Simulation summary

Zn2PuBr8 [C2/m]; r²SCAN+rVV10; net spin moment: 0.00 μB per atom
tetragonal AuCuPdTi [I-4m2]; r2SCAN; net spin moment: 0.16 μB per atom
monoclinic S6SnU2 [C2/m]; r²SCAN+rVV10; net spin moment: 0.00 μB per atom
monoclinic CrLi4O6Os [C2]; r²SCAN+U; net spin moment: 0.00 μB per atom
CuMg5Cl12 [C2/m]; r²SCAN+U+rVV10; net spin moment: 0.06 μB per atom
LaNi3P2 [C2/m]; r2SCAN; net spin moment: 0.04 μB per atom
Ra2CuPoO6 [I4/mmm]; r2SCAN; net spin moment: 0.00 μB per atom
monoclinic O4OsRb4 [C2/m]; r2SCAN; net spin moment: 0.00 μB per atom
tetragonal Fe2NiPd [I4/mmm]; r2SCAN; net spin moment: 1.75 μB per atom
Ba3Zn4Sn2 [C2/m]; r2SCAN; net spin moment: 0.08 μB per atom
K2CuBr2Cl2 [Fmmm]; r²SCAN+U+rVV10; net spin moment: 0.00 μB per atom
monoclinic F2FeH3K2O8P2 [P21]; r²SCAN+U; net spin moment: 0.28 μB per atom
orthorhombic EuO16Ta6 [Amm2]; r2SCAN; net spin moment: 0.30 μB per atom
monoclinic Sc5Zn [C2/m]; r2SCAN; net spin moment: 0.00 μB per atom
orthorhombic Cl7FrPu2 [Cmmm]; r²SCAN+U; net spin moment: 0.00 μB per atom
KBaVF6 [P3m1]; r²SCAN+U; net spin moment: 0.22 μB per atom
VW3Cr4 [P4/mmm]; r2SCAN; net spin moment: 0.12 μB per atom
orthorhombic CrO4ScZn [Imma]; r²SCAN+U; net spin moment: 0.00 μB per atom
KNiIrCl6 [P312]; r²SCAN+U+rVV10; net spin moment: 0.22 μB per atom
rhombohedral BrF2Gd [R-3m]; r²SCAN+rVV10; net spin moment: 1.75 μB per atom
Cs3Pa2UAs6 [C2/m]; r²SCAN+rVV10; net spin moment: 0.00 μB per atom
Li2Ba2US5 [C2/m]; r2SCAN; net spin moment: 0.00 μB per atom
rhombohedral Cl12MnSc7 [R-3]; r2SCAN; net spin moment: 0.10 μB per atom
tetragonal Fe3Mn [I4/mmm]; r2SCAN; net spin moment: 1.92 μB per atom